* B10Bi5O24Tl [Pm, No. 6]: HSE06+D3 volume 11.4 Å3/atom
* Y2O2Te [I4/mmm]: HSE06 volume 19.1 Å3/atom
* B2BaS [P4/mmm, No. 123]: r2SCAN volume 19.2 Å3/atom
* CHf2O [Fd-3m, No. 227]: r2SCAN volume 12.1 Å3/atom